Simulation summary

r2SCAN + T-matrix and Boltzmann transport predicts that Mo on In's site in bixbyite In2O3 (space group Ia-3) (C2-symmetric In site, charge +3, no free-carrier scattering, 1e20 defects/cm³) (remark: this method missed its lab check on dopants that give free carriers; the defect's scattering is probably a little low) has a mean phonon-defect scattering rate τ⁻¹ at 0.5 THz from the force-constant perturbation V_K alone of 0.077 ns⁻¹, a mean phonon-defect scattering rate τ⁻¹ at 1 THz from the force-constant perturbation V_K alone of 1.1 ns⁻¹, a mean phonon-defect scattering rate τ⁻¹ at 1.5 THz from the force-constant perturbation V_K alone of 5.7 ns⁻¹, a mean phonon-defect scattering rate τ⁻¹ at 2 THz from the force-constant perturbation V_K alone of 22 ns⁻¹, a mean phonon-defect scattering rate τ⁻¹ at 3 THz from the force-constant perturbation V_K alone of 110 ns⁻¹ and a mean phonon-defect scattering rate τ⁻¹ at 4 THz from the force-constant perturbation V_K alone of 120 ns⁻¹. r2SCAN + T-matrix and Boltzmann transport gives an interstitial C atom (C_{i}) in silicon (neutral charge state, defect density 1×10²⁰ cm⁻³) (remark: this method missed its lab check; rough, as its electronic state depends on the k-points; rough, as an atom is too loosely held to be harmonic) a mean phonon-defect scattering rate τ⁻¹ at 1 THz from the force-constant perturbation V_K alone of 0.55 ns⁻¹, a mean phonon-defect scattering rate τ⁻¹ at 1.5 THz from the force-constant perturbation V_K alone of 3.7 ns⁻¹, a mean phonon-defect scattering rate τ⁻¹ at 2 THz from the force-constant perturbation V_K alone of 20 ns⁻¹, a mean phonon-defect scattering rate τ⁻¹ at 3 THz from the force-constant perturbation V_K alone of 240 ns⁻¹, a mean phonon-defect scattering rate τ⁻¹ at 4 THz from the force-constant perturbation V_K alone of 130 ns⁻¹ and a mean phonon-defect scattering rate τ⁻¹ at 6 THz from the force-constant perturbation V_K alone of 86 ns⁻¹. HSE06 (partly with r2SCAN force constants) + T-matrix and Boltzmann transport gives F at the O position (F_{O}) in alpha-aluminum oxide ([defect] = 1×10²⁰ cm⁻³, q = +1, ignoring scattering from mobile carriers) (remark: the same calculation in r2SCAN missed its lab check on dopants that give free carriers; the defect's scattering is probably a little low) a mean phonon-defect scattering rate τ⁻¹ at 2 THz from the force-constant perturbation V_K alone of 0.16 ns⁻¹, a mean phonon-defect scattering rate τ⁻¹ at 3 THz from the force-constant perturbation V_K alone of 0.86 ns⁻¹, a mean phonon-defect scattering rate τ⁻¹ at 4 THz from the force-constant perturbation V_K alone of 2.9 ns⁻¹, a mean phonon-defect scattering rate τ⁻¹ at 6 THz from the force-constant perturbation V_K alone of 19 ns⁻¹, a mean phonon-defect scattering rate τ⁻¹ at 8 THz from the force-constant perturbation V_K alone of 41 ns⁻¹ and a mean phonon-defect scattering rate τ⁻¹ at 12 THz from the force-constant perturbation V_K alone of 82 ns⁻¹. HSE06 (partly with r2SCAN force constants) + T-matrix and Boltzmann transport predicts that Nb on Si's site in 3C-SiC (space group F-43m) (charge +1, no free-carrier scattering, 1e20 defects/cm³) (remark: the same calculation in r2SCAN missed its lab check on dopants that give free carriers; the defect's scattering is probably a little low; from a small supercell, whose images affect the defect strongly) has a mean phonon-defect scattering rate τ⁻¹ at 2 THz from the force-constant perturbation V_K alone of 0.20 ns⁻¹, a mean phonon-defect scattering rate τ⁻¹ at 3 THz from the force-constant perturbation V_K alone of 1.0 ns⁻¹, a mean phonon-defect scattering rate τ⁻¹ at 4 THz from the force-constant perturbation V_K alone of 3.5 ns⁻¹, a mean phonon-defect scattering rate τ⁻¹ at 6 THz from the force-constant perturbation V_K alone of 24 ns⁻¹, a mean phonon-defect scattering rate τ⁻¹ at 8 THz from the force-constant perturbation V_K alone of 97 ns⁻¹ and a mean phonon-defect scattering rate τ⁻¹ at 12 THz from the force-constant perturbation V_K alone of 32 ns⁻¹. PBEsol (partly with r2SCAN force constants) + T-matrix and Boltzmann transport gives O at the Ge position (O_{Ge}) in zinc-blende GeSi (host modeled as ordered, neutral charge state, relaxed off-site geometry similar to O_i + neighboring vacancy, 1E20 defects/cc) (remark: the same calculation in r2SCAN missed its lab check; from a small supercell, whose images affect the defect strongly; the real, disordered material conducts heat much less well; sensitive to a small gap between the defect's levels) a mean phonon-defect scattering rate τ⁻¹ at 0.5 THz from the force-constant perturbation V_K alone of 0.079 ns⁻¹, a mean phonon-defect scattering rate τ⁻¹ at 1 THz from the force-constant perturbation V_K alone of 1.5 ns⁻¹, a mean phonon-defect scattering rate τ⁻¹ at 1.5 THz from the force-constant perturbation V_K alone of 16 ns⁻¹, a mean phonon-defect scattering rate τ⁻¹ at 2 THz from the force-constant perturbation V_K alone of 160 ns⁻¹, a mean phonon-defect scattering rate τ⁻¹ at 3 THz from the force-constant perturbation V_K alone of 110 ns⁻¹ and a mean phonon-defect scattering rate τ⁻¹ at 4 THz from the force-constant perturbation V_K alone of 100 ns⁻¹. r2SCAN + T-matrix and Boltzmann transport gives Ge at the Mg position (Ge_{Mg}) in magnesia (neutral charge state, defect density 1×10²⁰ cm⁻³) (remark: this method missed its lab check) a mean phonon-defect scattering rate τ⁻¹ at 2 THz from the force-constant perturbation V_K alone of 0.12 ns⁻¹, a mean phonon-defect scattering rate τ⁻¹ at 3 THz from the force-constant perturbation V_K alone of 0.74 ns⁻¹, a mean phonon-defect scattering rate τ⁻¹ at 4 THz from the force-constant perturbation V_K alone of 3.2 ns⁻¹, a mean phonon-defect scattering rate τ⁻¹ at 6 THz from the force-constant perturbation V_K alone of 82 ns⁻¹, a mean phonon-defect scattering rate τ⁻¹ at 8 THz from the force-constant perturbation V_K alone of 100 ns⁻¹ and a mean phonon-defect scattering rate τ⁻¹ at 12 THz from the force-constant perturbation V_K alone of 130 ns⁻¹. r2SCAN + T-matrix and Boltzmann transport predicts that F at the As position (F_{As}) in aluminum arsenide (1×10²⁰ cm⁻³ defects in the +2 charge state, F displaced from the lattice site on relaxation, without phonon–carrier scattering) (remark: this method missed its lab check on dopants that give free carriers; the defect's scattering is probably a little low) has a mean phonon-defect scattering rate τ⁻¹ at 0.5 THz from the force-constant perturbation V_K alone of 0.079 ns⁻¹, a mean phonon-defect scattering rate τ⁻¹ at 1 THz from the force-constant perturbation V_K alone of 1.6 ns⁻¹, a mean phonon-defect scattering rate τ⁻¹ at 1.5 THz from the force-constant perturbation V_K alone of 14 ns⁻¹, a mean phonon-defect scattering rate τ⁻¹ at 2 THz from the force-constant perturbation V_K alone of 120 ns⁻¹, a mean phonon-defect scattering rate τ⁻¹ at 3 THz from the force-constant perturbation V_K alone of 100 ns⁻¹ and a mean phonon-defect scattering rate τ⁻¹ at 4 THz from the force-constant perturbation V_K alone of 110 ns⁻¹. PBEsol (partly with r2SCAN force constants) + T-matrix and Boltzmann transport gives Sn at a substitutional site (Sn_{Ge}) in germanium (neutral charge state, defect density 1×10²⁰ cm⁻³) (remark: the same calculation in r2SCAN missed its lab check; the host's gap nearly or wholly closes in this functional) a mean phonon-defect scattering rate τ⁻¹ at 0.5 THz from the force-constant perturbation V_K alone of 0.0022 ns⁻¹, a mean phonon-defect scattering rate τ⁻¹ at 1 THz from the force-constant perturbation V_K alone of 0.043 ns⁻¹, a mean phonon-defect scattering rate τ⁻¹ at 1.5 THz from the force-constant perturbation V_K alone of 0.81 ns⁻¹, a mean phonon-defect scattering rate τ⁻¹ at 2 THz from the force-constant perturbation V_K alone of 15 ns⁻¹, a mean phonon-defect scattering rate τ⁻¹ at 3 THz from the force-constant perturbation V_K alone of 11 ns⁻¹ and a mean phonon-defect scattering rate τ⁻¹ at 4 THz from the force-constant perturbation V_K alone of 0.40 ns⁻¹. HSE06 (partly with r2SCAN force constants) + T-matrix and Boltzmann transport gives an interstitial Co atom (Co_{i}) in diamond (carbon) ([defect] = 1×10²⁰ cm⁻³, q = -1, ignoring scattering from mobile carriers) (remark: the same calculation in r2SCAN missed its lab check on dopants that give free carriers; from a small supercell, whose images affect the defect strongly) a mean phonon-defect scattering rate τ⁻¹ at 4 THz from the force-constant perturbation V_K alone of 2.6 ns⁻¹, a mean phonon-defect scattering rate τ⁻¹ at 6 THz from the force-constant perturbation V_K alone of 20 ns⁻¹, a mean phonon-defect scattering rate τ⁻¹ at 8 THz from the force-constant perturbation V_K alone of 120 ns⁻¹, a mean phonon-defect scattering rate τ⁻¹ at 12 THz from the force-constant perturbation V_K alone of 280 ns⁻¹, a mean phonon-defect scattering rate τ⁻¹ at 16 THz from the force-constant perturbation V_K alone of 230 ns⁻¹ and a mean phonon-defect scattering rate τ⁻¹ at 24 THz from the force-constant perturbation V_K alone of 170 ns⁻¹. PBEsol (partly with r2SCAN force constants) + T-matrix and Boltzmann transport gives Ga on B's site in BN (space group F-43m) (neutral, 1e20 defects/cm³) (remark: the same calculation in r2SCAN missed its lab check) a mean phonon-defect scattering rate τ⁻¹ at 3 THz from the force-constant perturbation V_K alone of 0.041 ns⁻¹, a mean phonon-defect scattering rate τ⁻¹ at 4 THz from the force-constant perturbation V_K alone of 0.14 ns⁻¹, a mean phonon-defect scattering rate τ⁻¹ at 6 THz from the force-constant perturbation V_K alone of 0.84 ns⁻¹, a mean phonon-defect scattering rate τ⁻¹ at 8 THz from the force-constant perturbation V_K alone of 3.7 ns⁻¹, a mean phonon-defect scattering rate τ⁻¹ at 12 THz from the force-constant perturbation V_K alone of 53 ns⁻¹ and a mean phonon-defect scattering rate τ⁻¹ at 16 THz from the force-constant perturbation V_K alone of 92 ns⁻¹. PBEsol (partly with r2SCAN force constants) + T-matrix and Boltzmann transport gives S at the O position (S_{O}) in wurtzite beryllia (space group P63mc) (neutral charge state, defect density 1×10²⁰ cm⁻³) (remark: the same calculation in r2SCAN missed its lab check) a mean phonon-defect scattering rate τ⁻¹ at 3 THz from the force-constant perturbation V_K alone of 0.18 ns⁻¹, a mean phonon-defect scattering rate τ⁻¹ at 4 THz from the force-constant perturbation V_K alone of 0.68 ns⁻¹, a mean phonon-defect scattering rate τ⁻¹ at 6 THz from the force-constant perturbation V_K alone of 4.9 ns⁻¹, a mean phonon-defect scattering rate τ⁻¹ at 8 THz from the force-constant perturbation V_K alone of 23 ns⁻¹, a mean phonon-defect scattering rate τ⁻¹ at 12 THz from the force-constant perturbation V_K alone of 55 ns⁻¹ and a mean phonon-defect scattering rate τ⁻¹ at 16 THz from the force-constant perturbation V_K alone of 45 ns⁻¹. PBEsol (partly with r2SCAN force constants) + T-matrix and Boltzmann transport gives In at the Ga position (In_{Ga}) in beta-gallium(III) oxide (octahedral Ga site, neutral charge state, defect concentration 1 × 10²⁰ cm⁻³) (remark: the same calculation in r2SCAN missed its lab check) a mean phonon-defect scattering rate τ⁻¹ at 1.5 THz from the force-constant perturbation V_K alone of 0.46 ns⁻¹, a mean phonon-defect scattering rate τ⁻¹ at 2 THz from the force-constant perturbation V_K alone of 1.9 ns⁻¹, a mean phonon-defect scattering rate τ⁻¹ at 3 THz from the force-constant perturbation V_K alone of 15 ns⁻¹, a mean phonon-defect scattering rate τ⁻¹ at 4 THz from the force-constant perturbation V_K alone of 20 ns⁻¹ and a mean phonon-defect scattering rate τ⁻¹ at 6 THz from the force-constant perturbation V_K alone of 22 ns⁻¹. r2SCAN + T-matrix and Boltzmann transport gives Ag at the In position (Ag_{In}) in indium(III) phosphide ([defect] = 1×10²⁰ cm⁻³, q = -2, ignoring scattering from mobile carriers) (remark: this method missed its lab check on dopants that give free carriers; the defect's scattering is probably a little low; the change in the bonds probably reaches beyond the atoms calculated) a mean phonon-defect scattering rate τ⁻¹ at 0.5 THz from the force-constant perturbation V_K alone of 0.030 ns⁻¹, a mean phonon-defect scattering rate τ⁻¹ at 1 THz from the force-constant perturbation V_K alone of 0.91 ns⁻¹, a mean phonon-defect scattering rate τ⁻¹ at 1.5 THz from the force-constant perturbation V_K alone of 33 ns⁻¹, a mean phonon-defect scattering rate τ⁻¹ at 2 THz from the force-constant perturbation V_K alone of 46 ns⁻¹ and a mean phonon-defect scattering rate τ⁻¹ at 3 THz from the force-constant perturbation V_K alone of 38 ns⁻¹. PBEsol (partly with r2SCAN force constants) + T-matrix and Boltzmann transport predicts that P on Si's site in beta-Si3N4 (space group P63/m) (charge +1, no free-carrier scattering, 1e20 defects/cm³) (remark: the same calculation in r2SCAN missed its lab check on dopants that give free carriers; the defect's scattering is probably a little low; this method makes the pure crystal's conductivity far too high) has a mean phonon-defect scattering rate τ⁻¹ at 2 THz from the force-constant perturbation V_K alone of 0.049 ns⁻¹, a mean phonon-defect scattering rate τ⁻¹ at 3 THz from the force-constant perturbation V_K alone of 0.47 ns⁻¹, a mean phonon-defect scattering rate τ⁻¹ at 4 THz from the force-constant perturbation V_K alone of 0.76 ns⁻¹, a mean phonon-defect scattering rate τ⁻¹ at 6 THz from the force-constant perturbation V_K alone of 4.8 ns⁻¹, a mean phonon-defect scattering rate τ⁻¹ at 8 THz from the force-constant perturbation V_K alone of 16 ns⁻¹ and a mean phonon-defect scattering rate τ⁻¹ at 12 THz from the force-constant perturbation V_K alone of 26 ns⁻¹. r2SCAN + T-matrix and Boltzmann transport predicts that Se on As's site in zinc-blende GaAs (space group F-43m) (charge +1, no free-carrier scattering, 1e20 defects/cm³) (remark: this method missed its lab check on dopants that give free carriers; the defect's scattering is probably a little low) has a mean phonon-defect scattering rate τ⁻¹ at 0.5 THz from the force-constant perturbation V_K alone of 0.0024 ns⁻¹, a mean phonon-defect scattering rate τ⁻¹ at 1 THz from the force-constant perturbation V_K alone of 0.053 ns⁻¹, a mean phonon-defect scattering rate τ⁻¹ at 1.5 THz from the force-constant perturbation V_K alone of 0.62 ns⁻¹, a mean phonon-defect scattering rate τ⁻¹ at 2 THz from the force-constant perturbation V_K alone of 4.6 ns⁻¹, a mean phonon-defect scattering rate τ⁻¹ at 3 THz from the force-constant perturbation V_K alone of 5.5 ns⁻¹ and a mean phonon-defect scattering rate τ⁻¹ at 4 THz from the force-constant perturbation V_K alone of 4.0 ns⁻¹. PBEsol (partly with r2SCAN force constants) + T-matrix and Boltzmann transport predicts that C on Al's site in zinc-blende AlP (space group F-43m) (charge +1, no free-carrier scattering, 1e20 defects/cm³) (remark: the same calculation in r2SCAN missed its lab check on dopants that give free carriers; the defect's scattering is probably a little low) has a mean phonon-defect scattering rate τ⁻¹ at 1 THz from the force-constant perturbation V_K alone of 0.059 ns⁻¹, a mean phonon-defect scattering rate τ⁻¹ at 1.5 THz from the force-constant perturbation V_K alone of 0.41 ns⁻¹, a mean phonon-defect scattering rate τ⁻¹ at 2 THz from the force-constant perturbation V_K alone of 2.0 ns⁻¹, a mean phonon-defect scattering rate τ⁻¹ at 3 THz from the force-constant perturbation V_K alone of 31 ns⁻¹, a mean phonon-defect scattering rate τ⁻¹ at 4 THz from the force-constant perturbation V_K alone of 98 ns⁻¹ and a mean phonon-defect scattering rate τ⁻¹ at 6 THz from the force-constant perturbation V_K alone of 120 ns⁻¹.